Computed values

Q: What does DFT (r2SCAN) give for Sr3Ta4O12F2 in R-3m, no. 166?
A: The calculated Eg is 3.89 eV.